Simulation summary

Within TM, TaSn3Se8 (No. 164) is found to have a DOS near E_F (about ±0.4 eV) of 0.220 states/eV per atom.

Within rVV10, ZrW4Se10 (No. 164) (in the ZrTi4Se10 lattice) is found to have a DOS near E_F (about ±0.4 eV) of 0.532 states/eV per atom.

Sc3Si (Pm-3m) was studied in r²SCAN, where its DOS near E_F (about ±0.4 eV) equals 1.406 states/eV per atom.

Within HSE, Ta3Ge (No. 82) (in the Ta3Si lattice) is found to have a DOS near E_F (about ±0.4 eV) of 0.464 states/eV per atom.